Calculated properties

| Crystal | Space group | System | Functional | Remark | Result |
|---|---|---|---|---|---|
| tetragonal BaPbCl₄ | P4/mmm | - | DFT-LDA | - | cell volume per atom 28.2 A^3/atom |
| K2BaSrI6 | C2/m | - | PET-OMat-S (machine-learned potential) | - | K0 11 GPa |
| BaInPdCd | R3m | - | HSE | - | Debye temperature from elastic constants 178.2 K |
| Ga7P2Bi3Sb2 | R3m | - | GGA-PBEsol | - | heat of formation -0.04 eV per atom |
| Sr3CaN2F2 | R-3m | - | HSE | - | K0 62 GPa |
| tetragonal Ti₃Pt₄ | I4/mmm | - | PET-OMat-S (machine-learned potential) | - | K0 173 GPa |
| Ga5N4As | Imm2 | - | HSE | - | heat of formation -0.33 eV per atom |
| Rh2CuAl3 | P4/mmm | - | GGA-PBEsol | - | cell volume per atom 13.1 A^3/atom |
| tetragonal SrPt₂SiAl | I4̄m2 | - | r²SCAN | - | heat of formation -0.99 eV per atom |
| tetragonal RbMg₄P₂As | P4/mmm | +3.6% strain along [100], no Poisson relaxation | HSE | - | mean nearest-neighbor separation 2.741 Å; minimum distance from As to its nearest neighbors 2.776 Å; maximum first-shell As–neighbour separation r_max 2.815 Å |
| cubic V₆ZnSb | Pm3̄ | - | HSE | - | cell volume per atom 14.0 A^3/atom |
| cubic MoGe | Pm3̄m | at the lattice parameters of MoSi | HSEsol | doubtful | mean Fermi velocity ⟨vF⟩ 5.430 10⁵ m/s |
| monoclinic ordered MoSe₀.₅Te₁.₅ | Pm | uniaxial strain ∥ [100]: -1.5% | DFT-LDA | - | cell volume per atom 23.5 A^3/atom |
| cubic CuPt₃Cd₈ | Pm3̄m | - | HSE | - | K0 73 GPa |
| CsAg3Br4 | Pm-3m | - | DFT-LDA | - | hole effective mass (harmonic mean over directions) 0.599 m₀; Voigt–Reuss–Hill shear modulus 10.10 GPa; E_VRH 27.85 GPa; max. Γ phonon freq. (computed cell) 228.4 cm-1; ν (Hill average) 0.378; isotropic aggregate VP 2.966 km s⁻¹ |
| monoclinic ordered Cs₀.₄Li₀.₆At | C2/m | - | GGA-PBEsol | - | cell volume per atom 40.2 A^3/atom |
| monoclinic LuSc₃C₂Cl₄ | Pm | - | rVV10 | doubtful: it relaxed to a cell whose proportions differ from the given one's by over 8% | heat of formation -1.71 eV per atom |
| triclinic BeGa₂Te₃Se | P1 | - | B3LYP+SOC | - | K0 35 GPa |
| trigonal AlInWO₆ | P312 | -1% equibiaxial strain in (101̄0) | GGA-PBEsol | - | softest optical mode frequency at q = 0 (negative if unstable) 105.9 cm-1; ⟨ε∞⟩ 5.822; long-wavelength index of refraction (isotropic average) 2.413 |
| Ba2NbSnO6 | Fm-3m | - | MACE-MPA-0 (machine-learned potential) | doubtful: the cell and its end members may not have kept one structure | energy of mixing ΔE_mix (reference states: BaNbO₃ and BaSnO₃, both in space group Pm3̄m) 22.73 meV atom⁻¹ |
| HfZr2PbO8 | I-42m | - | GGA-PBEsol | doubtful: two programs disagree under PBEsol | hole effective mass (harmonic mean over directions) 1.843 m₀ |
| D022 TaAl3 | I4/mmm | +2.25% shear strain between [100] and [001] | DFT-LDA | - | density of states within about 0.2 eV of the Fermi energy 0.163 states/eV per atom; mean Fermi velocity ⟨vF⟩ 3.262 10⁵ m/s; energy difference ΔE with respect to the unstrained lattice 2.726 meV atom⁻¹; shear stress σs 2.548 GPa |
| Cd3STe2 | Imm2 | -2% biaxial strain in the (001) plane | AM05 | - | energy difference ΔE with respect to the unstrained lattice 3.292 meV atom⁻¹; average in-plane stress (σxx + σyy)/2 (tensile > 0) -0.894 GPa |
| monoclinic GaAl₃P₃Sb | Cm | at 4 GPa | PET-OMat-S (machine-learned potential) | - | softest optical mode frequency at q = 0 (negative if unstable) 49.99 cm-1 |